DFT results

UPaLi$_{2}$N$_{4}$ in I$\bar{4}$m2
functional: HSE06 hybrid DFT
computed band gap: 2.2 eV

Ra2PbF6 in Immm
functional: HSE06 hybrid DFT
computed band gap: 6.2 eV

Ag3In2SbSe6 in P-3m1
functional: HSE06 hybrid DFT
computed band gap: 0.0 eV

PGO in P3
functional: HSE06 hybrid DFT
computed band gap: 3.5 eV
lab value: band gap = 3.2 eV (single crystal, approximate)

KCdCl2F in P21/m
functional: HSE06 hybrid DFT
computed band gap: 5.1 eV

Bi$_{2}$Au$_{3}$Sb in Cmcm
functional: HSE06 hybrid DFT
computed band gap: 0.0 eV

C$_{13}$H$_{17}$N$_{3}$O$_{4}$ in P$\bar{1}$
functional: HSE06 hybrid DFT
computed band gap: 3.2 eV

Y11Al2Ge8 in I4/mmm
functional: r2SCAN meta-GGA
computed band gap: 0.0 eV